First-principles data

pair of neutral P and Cr atoms in vacuum, ΔE = E_pair − ΣE_atom, lowest electronic state identified
functional: scalar-relativistic PBE0
remark: not checked against measurements
potential energy of interaction with the atoms 1.1 Å apart: 40.22 eV
potential energy of interaction with the atoms 1.2 Å apart: 25.58 eV
potential energy of interaction with the atoms 1.3 Å apart: 16.06 eV
potential energy of interaction with the atoms 1.4 Å apart: 9.610 eV
potential energy of interaction with the atoms 1.5 Å apart: 5.248 eV
potential energy of interaction with the atoms 1.6 Å apart: 2.345 eV

pair of neutral Ti and Cr atoms in vacuum, lowest electronic state found, head-on collision, vs. center-of-mass energy
functional: scalar-relativistic r²SCAN
remark: not checked against measurements; r2SCAN's free Ti atom has a configuration that isn't the lowest in CCSD(T)
minimum internuclear distance at a collision energy of 1 eV: 1.493 Å
minimum internuclear distance at a collision energy of 3 eV: 1.409 Å
minimum internuclear distance at a collision energy of 10 eV: 1.272 Å
minimum internuclear distance at a collision energy of 30 eV: 1.100 Å
minimum internuclear distance at a collision energy of 100 eV: 0.881 Å

H2 adsorbed on Ru(0001) precovered with 1.9 dmpd per nm², 1.59 nm² cell, dmpd: 2,4-dimethylpentadienyl
functional: r²SCAN+rVV10//rev-vdW-DF2
remark: the same calculation in rev-vdW-DF2 missed its lab check on clean surfaces; an adsorbed state may be short-lived
E_ad (negative = bound): -0.33 eV

selenium on the nitrogen site in freestanding monolayer h-BN
functional: DFT-HSE06
remark: such values missed their lab check
(+1/0) level relative to the valence band maximum: 3.09 eV
ε(+1/0) vs. vacuum: -3.47 eV
(0/-1) level relative to the valence band maximum: 4.50 eV
ε(0/-1) vs. vacuum: -2.07 eV

adsorbate-free amorphous InGaZnO4, etch step CH2F2(g) → CH2F (on 1 O) + F (on 2 Zn) (CH2F2 breaking its C-F bond), 1.16 nm² surface cell
functional: RPBE//r²SCAN+rVV10
remark: not checked against measurements; one patch of a glass that a learned potential made
activation energy E_a with respect to the adsorbed reactant state: 1.35 eV
TS energy relative to isolated reactants: 1.23 eV
reverse barrier: 2.29 eV

bare Mo(110) slab, dicarbonyl(methylcyclopentadienyl)(nitrosyl)molybdenum adsorbed on a full inhibitor layer of acetylacetone (enol) (bound by Hacac → C5H7O2* + ½ H2; 3.3 per nm²), less one molecule per cell,, 1.54 nm² supercell
functional: transition-state theory on rev-vdW-DF2//r²SCAN+rVV10
remark: not checked against measurements; with estimated vibrations
decadic logarithm of the molecular desorption rate constant in s⁻¹ at 150 °C: 12.2

defect complex V_O + 2 H near the heterointerface of an amorphous Al2O3 film on amorphous InGaZn4O7, 0.2 Å into the a-Al2O3 from interface 1
functional: HISS
remark: one site in one model; the passivant doesn't stay bonded at the defect; a nearby site is lower; a lower state of another sort isn't counted; its depth differs with its charge; the same calculation in HSE06 missed its lab check
ε(+4/+2) − E_VBM, a-InGaZn4O7: 1.83 eV

P(CH3)3 adsorbed on the Al-terminated θ-CuAl2(001) surface
functional: optB88-vdW//rev-vdW-DF2
remark: the same calculation in rev-vdW-DF2 missed its lab check on binding energies
free energy of adsorption with harmonic vibrational contributions at 200 °C and 10 Pa: 0.00 eV
free energy of adsorption with harmonic vibrational contributions at 300 °C and 10 Pa: 0.24 eV
free energy of adsorption with harmonic vibrational contributions at 400 °C and 10 Pa: 0.48 eV

Mn solute at the Σ5(310)[001] STGB in fcc Ir, substituted for Ir where the boundary is most open, one solute atom per 0.94 nm² of grain boundary
functional: DFT-r2SCAN
remark: this method missed its lab check
segregation energy relative to a substitutional site in bulk Ir (negative = favorable segregation): -0.23 eV

Ru3Al2B2 (Cmmm), at the r2SCAN equilibrium geometry, lattice constants ordered c < a < b
functional: r²SCAN with spin–orbit coupling + Boltzmann transport with a constant mean free path
remark: not checked against measurements
transverse orbital magnetoresistance ratio averaged over three axes for field times mean free path of 100 T nm: 0.77 %
transverse orbital magnetoresistance ratio averaged over three axes for field times mean free path of 1000 T nm: 34 %
orbital contribution to the longitudinal magnetoresistance at Bλ = 100 T nm, averaged over x, y and z: 0.21 %
orbital contribution to the longitudinal magnetoresistance at Bλ = 1000 T nm, averaged over x, y and z: 6.9 %

interstitial H in amorphous In-Ga-Zn oxide (In:Ga:Zn = 5:1:3), charge +1, as a hydroxyl whose O is bonded to In at 2.19 Å, In at 2.21 Å, In at 2.44 Å, with the next O 2.44 Å from H
functional: DFT-r2SCAN
remark: a learned potential made the glass; this method's wavenumbers just missed their lab check
harmonic wavenumber of the O–H stretching mode: 3718 1/cm
d_O-H: 0.966 Å
Bader charge on H: 0.55 e

gaseous GeF, name: fluorogermylidyne radical
functional: ωB97X-D3(BJ)
stockholder (Hirshfeld) charge on Ge: 0.26 e
stockholder (Hirshfeld) charge on F: -0.26 e
net Hirshfeld spin population at the Ge site: 0.94
net Hirshfeld spin population at the F site: 0.06

crystalline GaAs (F-43m) containing 6.25 Si_Ga impurities per hundred Ga sites (1.4×10²¹ cm⁻³), periodic impurity array (q = 0), undoped r2SCAN latt. params., site sym. -43m
functional: DFT-r2SCAN
remark: not checked against measurements
average Si nearest-neighbor distance: 2.401 Å
Si off-center displacement: 0.00 Å
mean NN distance d_NN of the replaced atom (undoped host): 2.454 Å

nitrided SiO2 on Si(110), O atom (bonded to 2 Si at 1.62 to 1.66 Å with an angle of 135°; 0.2 Å into the amorphous SiO2 from the interface) in a stack
functional: PBEsol ΔSCF on HSE06 geometries
remark: atoms' shifts narrowly missed their lab check; one small model of the interface
O 1s binding energy shift relative to the average inside the amorphous SiO2: -1.00 eV
O 1s binding energy shift without final-state screening, measured from the average line inside the amorphous SiO2: 0.10 eV
ΔBE(O 1s) from final-state screening (vs. a-SiO2 interior average): -1.10 eV

Sc substituting for Ga paired with an N vacancy at the 180° domain wall on (10-10) in wurtzite GaN, zigzag inversion domain boundary IDB*, charge state +1, defect at fractional coordinates (0.333, 0.667, 0) and (-0.333, 0.333, 0) of the non-polar parent cell, one defect per 99 Å² of wall
functional: r²SCAN+rVV10
smallest Sc bond length, most stable domain-wall configuration: 2.01 Å
Bader charge on Sc at the lowest-energy domain-wall site: 1.83 e
smallest Sc bond length, lower-energy domain: 2.02 Å
QTAIM (Bader) net charge of Sc in its favored domain: 1.83 e

aqueous conversion of [Ta(O2)3(H2O)2]⁻ (distorted dodecahedral, singlet, ligand bound by 6 O) to [Ta(H2O2)(O2)2(OH)2]⁻ (pentagonal bipyramidal, singlet, ligand bound by 4 O and 1 OH, protonated at O and coordinated O), balanced by liquid water; ligand, in any protonation state: peroxide
functional: LC-ωPBE-D3(BJ)/SMD//B3LYP-D4 with no outer waters
remark: not checked against measurements
ΔG⦵ at 25 °C: 4.3 kJ mol⁻¹